* arsenopyrite-type FeAsTe: r²SCAN+rVV10 energy of formation -0.15 eV/atom